Computed values

monoclinic-phase (001) HfO2 on top of a-SiO2, Hf atom (bonded to 5 O at 1.97 to 2.29 Å; 1.9 Å from the defect's centre; 1.1 Å into the monoclinic HfO2 from the interface) at an O vacancy (charge +1; spin moment 1 μB; 0.7 Å into the monoclinic HfO2 from the interface) in a stack | HSE06 ΔSCF (remark: atoms' shifts narrowly missed their lab check; one small model of the interface; the mean of any spin-split line; the frozen core made Hf's shifts 21% too large in test molecules) | Hf 4f XPS chemical shift from the mean line inside the monoclinic HfO2 layer of the defect-free stack 0.15 eV